[r2SCAN ΔSCF on r2SCAN+rVV10 geometries] amorphous HfO2 with 6.7 OH per nm², surface Hf atom (bonded to 6 O, and to N of the adsorbate; 3.8 Å below the adsorbate-free surface's top heavy atom) beside intact adsorbed benzotriazole, coverage 0.84 per nm² (remark: its lab check passed, but had no case like this; one small patch, and a learned potential made the glass; less sure for a transition metal in a compound): Hf 4f7/2 BE shift from the substrate signal = -0.25 eV, initial-state Hf 4f7/2 chemical shift referenced to the substrate signal = -0.29 eV, core-hole screening contribution to the Hf 4f7/2 BE shift relative to the substrate signal = 0.04 eV